We ran DFT-PBEsol on HgMgTe3Zn (space group Imm2) (under biaxial strain of +1% in the (001) plane) and found that its directionally averaged hole effective mass (harmonic mean) is 0.178 m₀, its energy relative to the unstrained structure is 0.806 meV atom⁻¹ and its average of the two in-plane principal stresses (tension taken as positive) is 0.434 GPa.
When Al2N4ZnZr (space group Pm) (at 3 GPa) is calculated with GLLB-SC (remark: doubtful), the directionally averaged hole effective mass (harmonic mean) is 6.334 m₀.
We ran DFT-PBE on Ga2InO6Sc (space group R3) and found that its directionally averaged hole effective mass (harmonic mean) is 2.109 m₀.
We ran DFT-PBE on K3P (tripotassium phosphide) (space group P63/mmc) (+5.4% shear, axes [1-100] and [0001]) (remark: doubtful: the gap is so narrow that the bands may be inverted) and found that its directionally averaged hole effective mass (harmonic mean) is 1.632 m₀.
When BaO6SrZr2 (space group Fm-3m) is calculated with DFT-PBE (remark: doubtful), the directionally averaged hole effective mass (harmonic mean) is 1.257 m₀.
When SSeTeZn3 (space group P3m1) (+1.5% biaxial (0001) strain at constant perpendicular cell length) is calculated with PBE+D3(BJ), the directionally averaged hole effective mass (harmonic mean) is 0.227 m₀, the energy relative to the unstrained structure is 4.463 meV atom⁻¹ and the average of the two in-plane principal stresses (tension taken as positive) is 2.023 GPa.
When In2O8PV (space group Amm2) (under biaxial strain of +3.6% in the (001) plane) is calculated with MS2, the directionally averaged hole effective mass (harmonic mean) is 1.619 m₀.
We ran DFT (LDA) on Al2GaInO6 (space group Cm) (+0.5% [001] uniaxial strain) and found that its directionally averaged hole effective mass (harmonic mean) is 1.061 m₀, its energy relative to the unstrained structure is 0.091 meV atom⁻¹ and its axial stress under uniaxial loading (tensile positive) is 0.423 GPa.
When C6PbSn5 (space group P3m1) is calculated with PBEsol+D3, the directionally averaged hole effective mass (harmonic mean) is 0.177 m₀.
We ran DFT-PBEsol on cubic perovskite KMgF3 (space group Pm-3m) (remark: doubtful) and found that its directionally averaged hole effective mass (harmonic mean) is 2.464 m₀.
When HfS8Sn3 (space group C2/m) (+1.5% biaxial (100) strain at constant perpendicular cell length) is calculated with r²SCAN+D3(BJ), the directionally averaged hole effective mass (harmonic mean) is 0.768 m₀, the energy relative to the unstrained structure is 5.048 meV atom⁻¹ and the average of the two in-plane principal stresses (tension taken as positive) is 2.384 GPa.
We ran WC on BiSSbTe2 (space group R3m) and found that its directionally averaged hole effective mass (harmonic mean) is 0.175 m₀.
When O6SnSr2Zr (space group I4/m) (under biaxial strain of -0.75% in the (001) plane) is calculated with DFT (r2SCAN) (remark: doubtful), the directionally averaged hole effective mass (harmonic mean) is 2.383 m₀.
We ran optB88-vdW on a sheet of Sb2S3 (+0.75% biaxial strain in its plane) and found that its directionally averaged hole effective mass (harmonic mean) is 1.706 m₀.
When ordered Ge1.5Si1.5N4 (space group R3) is calculated with DFT (LDA) (remark: doubtful), the directionally averaged hole effective mass (harmonic mean) is 1.455 m₀.
When AsBi2O8V (space group I-4) (+1.6% biaxial (110) strain at constant perpendicular cell length) is calculated with DFT-PBE (remark: doubtful), the directionally averaged hole effective mass (harmonic mean) is 1.199 m₀.
We ran DFT (r2SCAN) on Al3BN6Y2 (space group Cm) (at 3 GPa) (remark: doubtful) and found that its directionally averaged hole effective mass (harmonic mean) is 3.368 m₀.
When BaSrTi2O6 (BST 50/50) (space group Pm) (under biaxial strain of -0.8% in the (100) plane) is calculated with vdW-DF-cx (remark: doubtful), the directionally averaged hole effective mass (harmonic mean) is 1.152 m₀.
We ran DFT (r2SCAN) on Al2InN3 (space group Cmc21) (under biaxial strain of +2% in the (001) plane) and found that its directionally averaged hole effective mass (harmonic mean) is 0.617 m₀, its energy relative to the unstrained structure is 11.17 meV atom⁻¹ and its average of the two in-plane principal stresses (tension taken as positive) is 7.501 GPa.
When Hf2O8SiZr (space group I-4m2) is calculated with DFT-PBEsol, the directionally averaged hole effective mass (harmonic mean) is 2.671 m₀.
When AgAuCl3Cs (space group Ama2) (+3.6% biaxial (001) strain at constant perpendicular cell length) is calculated with BLYP, the directionally averaged hole effective mass (harmonic mean) is 4.275 m₀.
We ran PBE+D3(BJ) on ordered MoSe1.25Te0.75 (space group P3m1) (remark: doubtful) and found that its directionally averaged hole effective mass (harmonic mean) is 1.165 m₀.
We ran PBE+D3(BJ) on S4SnTi (space group P3m1) (remark: doubtful) and found that its directionally averaged hole effective mass (harmonic mean) is 0.759 m₀.
When AlGaInP3 (space group P3m1) is calculated with DFT-PBEsol, the directionally averaged hole effective mass (harmonic mean) is 0.314 m₀, the shear modulus (VRH average) is 40.82 GPa, the VRH-averaged elastic modulus E is 104.2 GPa, the elastic tensor component C11 is 136.2 GPa and the elastic tensor component C12 is 53.08 GPa.
We ran TPSS on MgO8Sb2Si (space group Amm2) (remark: doubtful) and found that its directionally averaged hole effective mass (harmonic mean) is 2.058 m₀.
We ran TPSS on Hf2NbO8V (space group I-4) (remark: doubtful) and found that its directionally averaged hole effective mass (harmonic mean) is 3.794 m₀.
We ran DFT (LDA) on ordered W0.25Mo0.75O3 (space group Pm) and found that its directionally averaged hole effective mass (harmonic mean) is 1.687 m₀.
We ran LAK on MgTiO3 (magnesium titanium trioxide) (space group R-3) (same cell size and shape as MnTiO3) (remark: doubtful) and found that its directionally averaged hole effective mass (harmonic mean) is 2.428 m₀.
When BGaP2 (space group P3m1) (+1.6% biaxial (0001) strain at constant perpendicular cell length) is calculated with DFT-PBEsol, the directionally averaged hole effective mass (harmonic mean) is 0.313 m₀, the energy relative to the unstrained structure is 6.372 meV atom⁻¹ and the average of the two in-plane principal stresses (tension taken as positive) is 4.022 GPa.
We ran DFT-PBE on AsBrCaMg (space group Pmm2) (remark: doubtful: it relaxed to a cell whose proportions differ from the given one's by over 8%) and found that its directionally averaged hole effective mass (harmonic mean) is 1.825 m₀.
When Li3PS2Se2 (space group Fmm2) (-4.5% [001] uniaxial strain) is calculated with DFT-PBE, the directionally averaged hole effective mass (harmonic mean) is 1.101 m₀, the energy relative to the unstrained structure is 1.447 meV atom⁻¹ and the axial stress under uniaxial loading (tensile positive) is -0.476 GPa.
When InAlBN3 (space group P3m1) is calculated with DFT-PBE, the directionally averaged hole effective mass (harmonic mean) is 0.570 m₀.